{"compound": "HCl adsorbed on (110)-oriented, Al/Rh-terminated RhAl after prior adsorption of 6.9 Cl atoms per nm²", "system": "1.01 nm² surface supercell", "method": "RPBE//rev-vdW-DF2", "remark": "the same calculation in rev-vdW-DF2 missed its lab check on clean surfaces; an adsorbed state may be short-lived", "energy of adsorption (negative = exothermic) [eV]": 0.17}
{"compound": "solid Gd(bipy)(C6H9O2)3 (C6H9O2 has SMILES CCC(=O)C=C(C)[O-])", "system": "molecular solid, P21/c, 4 f.u. per primitive cell, assumed isostructural with the erbium analogue", "method": "rev-vdW-DF2", "remark": "this method missed its lab check on differences between like compounds; this functional's sublimation energies depend on the pseudopotentials", "static sublimation energy without vibrational contributions [kJ/mol]": 215.1, "enthalpy of sublimation at 298 K, estimated as the static sublimation energy minus 2RT [kJ/mol]": 210.1, "crystal dissociation energy into unrelaxed monomers [kJ/mol]": 231.2, "conformational energy change from the in-crystal to the relaxed gas-phase geometry [kJ/mol]": -16.1}
{"compound": "TiN/Hf0.5Zr0.5O2/TiN capacitor (polar Pca2_1 (001) film, (110) electrodes, short-circuited)", "system": "single-domain ordered-alloy slab with 8 cation planes, rock-salt-structured TiN strained to match it, abrupt contacts, P = 0 for cubic fluorite", "method": "RPBE on r2SCAN+rVV10 geometries", "remark": "the same calculation in r2SCAN+rVV10 missed its lab check; includes any change in the interface's bonding", "Δφ_Bn on switching P from pointing toward the electrode to pointing away from it [eV]": 1.32}
{"compound": "W(110)/a-Al2O3/W(110) MIM structure with 6.2 added oxygen atoms per nm²", "system": "F on O's site (1.8 Å into the amorphous Al2O3 from the electrode's outer plane; nearest its centre are F at 0.0 Å, Al at 1.8 Å and W at 2.1 Å) in a stack", "method": "PBEsol on r2SCAN geometries", "remark": "atoms' shifts narrowly missed their lab check; one small model of the interface; the stack has a lower, rebuilt form; includes a wider rearrangement of the stack; atoms move off their sites", "O 1s ΔBE due to the defect (initial state, single atom, r = 3.3 Å from the defect centre) [eV]": -0.05, "Al 2p ΔBE due to the defect (initial state, single atom, r = 3.3 Å from the defect centre) [eV]": 0.26, "initial-state ΔBE(W 4f) due to the defect (single atom, lower ΔBE of 2 site types 3.5 Å from defect center) [eV]": 0.09, "initial-state ΔBE(W 4f) due to the defect (single atom, higher ΔBE of 2 site types 3.5 Å from defect center) [eV]": 0.17}
{"compound": "bare molybdenum (110) substrate", "system": "loss peak (mostly the umbrella of CH3 bonded to O) in the infrared difference spectrum (after less before, reacting groups only, field normal to the surface, 20 cm-1 line width) of the step OMe* → O* + CH3* (earlier: OMe is adsorbed alone), 1.1 nm² supercell", "method": "r2SCAN+rVV10", "remark": "not checked against measurements; the product may have lower forms", "decrease in IR intensity per cell (single-line equivalent, matched by peak height) [km/mol]": 3.9}
{"compound": "amorphous Ga-Zn oxide (Ga:Zn = 1:2)", "system": "O atom (bonded to 4 Zn; 2.83 Å from the defect) at an O vacancy holding one H (charge -1; as H on metal; the missing O was bonded to 1 Ga and 3 Zn; nearest metals Zn at 1.8 Å, Zn at 1.9 Å, Ga at 2.3 Å, Zn at 2.4 Å and Zn at 3.3 Å)", "method": "LAK on r2SCAN geometries", "remark": "such values missed their lab check; a learned potential made the glass; metals trap two of the electrons, and in HSE06 such forms are almost never as stable as charge +1; includes a lasting rearrangement of the glass", "¹⁷O C_Q [MHz]": -1.49}
{"compound": "the reaction Mo((CH3)3CN)2(N(CH3)2)* → Mo((CH3)3CN)(N(CH3)2)* + (CH3)3CN* on Si-terminated Mo5Si3(110)", "method": "harmonic transition-state theory on r2SCAN+rVV10//rev-vdW-DF2", "remark": "the same calculation in rev-vdW-DF2 missed its lab check on barriers", "base-10 logarithm of the forward reaction rate constant in s⁻¹ at 200 °C": 12.7, "base-10 logarithm of the forward reaction rate constant in s⁻¹ at 300 °C": 12.7, "base-10 logarithm of the forward reaction rate constant in s⁻¹ at 400 °C": 12.8}
{"compound": "amorphous SiO2 slab bearing 4.1 OH per square nanometer of surface", "system": "band of the C-C stretch of CH3 bonded to C (mixed with the rock of CH3 bonded to C; the higher in wavenumber of 2 such; 2 modes per cell) at the reacting site after the step O-H* + SiMe3(NEt2) → O-SiMe2(NEt2)* + CH4, 1.5 nm² supercell", "method": "rev-vdW-DF2", "remark": "such values missed their lab check in r2SCAN+rVV10; one small patch, and a learned potential made the glass; the product may have lower forms", "intensity-weighted centroid of the harmonic frequencies [cm⁻¹]": 1013}
{"compound": "polar o-HfO2 co-doped on the cation sublattice with Ba (6.25%) and Nb (12.5%)", "system": "stress-free, single Hf26Nb4Ba2O64 special quasirandom structure, collective polarization reversal through the Pbcm intermediate with oxygen crossing the cation planes", "method": "r2SCAN+rVV10", "remark": "not checked against measurements", "polarization switching barrier [meV per formula unit]": 94.7, "ΔE between final and initial polarization states, E_final − E_initial, with dopants kept on their original sites [meV per formula unit]": 1.9, "spontaneous polarization P_s (half the switched charge along c) [μC/cm²]": 64.1}
{"compound": "monoclinic HfO2", "space_group": "P21/c", "system": "Ta on Hf's site next to interstitial N, in its lowest form at each charge", "method": "DD-r2SCAN", "remark": "not checked against measurements", "V_rel (q = 0) [Å3]": 4.9, "slope of the defect formation energy versus biaxial strain in the (001) plane (tensile positive) for charge state 0 [meV/%]": 86, "slope of defect formation energy vs. axial tensile strain, uniaxial stress in the [100] direction, q = 0 [meV/%]": -27}
{"compound": "amorphous 2:1:3 indium-gallium-zinc oxide", "system": "In atom (bonded to 6 O at 2.10 to 2.39 Å), quenched, defect-free, sample ID 3", "method": "LAK on r2SCAN geometries", "remark": "such values missed their lab check, which had only other elements; a learned potential made the glass", "QCC C_Q for In-115 [MHz]": 139}
{"compound": "antipolar orthorhombic (Pbca) Hf0.5Zr0.5O2 with Al on 12.5% of the cation sites and Mo on 6.25% of the cation sites", "system": "stress-free, one quasi-random Hf13Zr13Al4Mo2O64 cell", "method": "r2SCAN+rVV10", "remark": "not checked against measurements", "computed band-gap energy (counting any defect levels) [eV]": 2.16}